tetragonal YGe3 [I4/mmm] by r2SCAN meta-GGA → bulk elastic modulus 64 GPa
Hg2Zn3Se4Te [R3m] by Stillinger-Weber (force field) → bulk elastic modulus 64 GPa
tetragonal BaMn2Si2 [I4/mmm] by r2SCAN meta-GGA (remark: doubtful: it relaxed to a cell whose proportions differ from the given one's by over 8%) → bulk elastic modulus 62 GPa
tetragonal CaCo2Ga2 [I4/mmm] by PET-OMat-S (machine-learned potential) → bulk elastic modulus 80 GPa
CaSnS3 [Pm-3m], at 12 GPa by DFT-LDA → bulk elastic modulus 122 GPa
hexagonal CaGaPb [P6_3/mmc] by SevenNet-l3i5 (machine-learned potential) → bulk elastic modulus 39 GPa
cubic Sr2AuSb [Fm-3m] by WC → bulk elastic modulus 43 GPa
trigonal Al4B2As5Sb [P3m1], on the lattice of Ga4B2As5Sb by r2SCAN meta-GGA → bulk elastic modulus 82 GPa
tetragonal SrMgPd2Cd [I-4m2] by r2SCAN meta-GGA → bulk elastic modulus 66 GPa
rhombohedral Cd2Pb3S3Se2 [R-3m] by PET-OMat-S (machine-learned potential) → bulk elastic modulus 55 GPa
MnNi3S4 [P-43m] by PET-OMat-S (machine-learned potential) → bulk elastic modulus 50 GPa
LiHfPd2 [Fm-3m], on the lattice of MgHfPd2 by DFT (PBEsol) → bulk elastic modulus 97 GPa